Computed values

[r2SCAN + T-matrix and Boltzmann transport] diamond cubic silicon in Fd-3m, selenium on a lattice site, charge state +1, 1 unpaired electron, free-carrier scattering neglected, defect concentration 1 × 10²⁰ cm⁻³ (remark: this method missed its lab check on dopants that give free carriers; leaves out scattering by the defect's spin or reorientation): mean phonon-defect scattering rate at 1 THz (mass perturbation only) = 0.095 ns⁻¹, mean phonon-defect scattering rate at 1.5 THz (mass perturbation only) = 0.58 ns⁻¹, mean phonon-defect scattering rate at 2 THz (mass perturbation only) = 2.5 ns⁻¹, mean phonon-defect scattering rate at 3 THz (mass perturbation only) = 56 ns⁻¹, mean phonon-defect scattering rate at 4 THz (mass perturbation only) = 89 ns⁻¹, mean phonon-defect scattering rate at 6 THz (mass perturbation only) = 43 ns⁻¹